First-principles data

compound	space group	method	nearest neighbours (Zr–Mn) [Å]	nearest neighbours (Zr–In) [Å]
orthorhombic InMnZr2	Pmma	r2SCAN	2.76	3.05